Simulation summary

Formula  Symmetry  Case  Theory  Lattice constant a [Å]  Lattice constant b [Å]  Lattice constant c [Å]  Mean distance from the doped site to its 6 nearest neighbours [Å]  Change in volume per atom [%]
Ta2NbC3  C2/m  W substituting for Nb, 1 in 5  GGA-PBE  5.477  9.494  3.162  2.228  -0.498
BiSb3Se3Te3  No. 8  chlorine at the selenium position (next to 6 Sb), 1 of 9 replaced  PBE+D3(BJ)  7.397  4.211  19.04  3.088  0.718